Calculated properties

| formula | symmetry | system | theory | remark | result |
|---|---|---|---|---|---|
| Pt atom occupying an Ni site in amorphous Ni60Nb40 | - | avg. over sites | r²SCAN | a learned potential made the glass | electrons lost by Pt according to Bader charge analysis -1.36 e; volume assigned to platinum by Bader partitioning of the charge density 19.7 Å^3; magnetic moment on Pt 0 Bohr magnetons; nearest-neighbor distance of Pt 2.45 angstrom |
| AlIr | Pm-3m | substitutional Pt on the Ir site | r²SCAN | - | QTAIM atomic charge q(Pt) -2.12 e; magnetic moment on the Pt atom 0 Bohr magnetons; V_rel 2.2 Å^3; shortest Pt-Al interatomic distance 2.60 angstrom; shortest Pt-Ir interatomic distance 3.00 angstrom |
| NbSi2 | P6_222 | Pt diffusing by the vacancy mechanism, on the Nb sublattice, in a pair with one Nb vacancy | r²SCAN | - | QTAIM charge of Pt in the ground-state configuration -1.16 e; local magnetic moment on Pt in the most stable configuration 0 Bohr magnetons; ground-state relaxation volume -7.1 Å^3; nearest platinum-silicon separation in the lowest-energy state 2.56 angstrom; nearest platinum-niobium separation in the lowest-energy state 3.20 angstrom |